First-principles data

With r2SCAN, we obtain for Rh3Pb2Sb (Cmcm, orthorhombic) a shear modulus G of 44 GPa and an elastic modulus of 120 GPa. With r2SCAN+rVV10, we obtain for CaIrSn (Pnma, orthorhombic) a shear modulus G of 33 GPa and an elastic modulus of 90 GPa. Calculations on a (112) slab of NaYSi4 (I-4m2, tetragonal) with r2SCAN yield a surface energy of 0.66 J/m^2. Calculations on Ru3Rh2 (P2_1/m, monoclinic) with r2SCAN yield a crystal density of 12.42 g/cm^3, an energy above the lowest-energy combination of other phases of 62 meV per atom, a cohesive energy of the solid of 5.90 eV atom⁻¹ and a Fermi-level density of states of 1.01 per eV per atom. With r2SCAN, we obtain for NaYAu2 (Fm-3m, cubic) (spin-paired calculation) a bulk elastic modulus of 71 GPa. With the study of doping limits (r2SCAN+rVV10, against HSE06's band edges), we obtain for Ga2GeSe (P-4m2, tetragonal) a Fermi-level limit for hole doping, measured upward from the top of the valence band of 0.00 eV and an n-type doping limit (E_CBM − EF) of 0.061 eV. With r2SCAN, we obtain for the (001) surface of NaYMgWO6 (P21) (remark: may be polar) a surface energy of 1.85 J/m^2. Calculations on the (001) surface of CrMn2AlB4 (Pmmm) with r2SCAN yield a work function Φ of 4.11 eV. With HSE06, we obtain for La3BiO6 (Ia-3, cubic) a calculated Eg^dir of 3.65 eV and a calculated Eg^SOC of 3.21 eV. Calculations on a (10-10) slab of YPt4In4 (P6_3/mmc, hexagonal) with r2SCAN yield a work function Φ of 3.93 eV. With r2SCAN, we obtain for Ag2CdSnSeS3 (Cm, monoclinic) a calculated band gap of 0.51 eV. With r2SCAN+D4, we obtain for a (10-17) slab of Sb4Te3 (R-3m, rhombohedral) a surface energy of 0.35 J/m^2.